DFT results

Formula & Symmetry & Theory & Fermi-level density of states [per eV per atom] \\
\hline
Cu$_{2}$La$_{3}$ & P4/mbm & r2SCAN meta-GGA & 1.06 \\
SnIrNiLaP & P4/nmm & r2SCAN meta-GGA & 0.56 \\